First-principles data

crystal, symmetry, method, remark, mixing energy relative to Ba2ZrS2Te2 and Sr2ZrS2Te2 in the I4/mmm structure [meV atom⁻¹]
BaSrZrS2Te2, Cmcm, BLYP, doubtful: it includes the strain energy of another functional's geometry, 4.840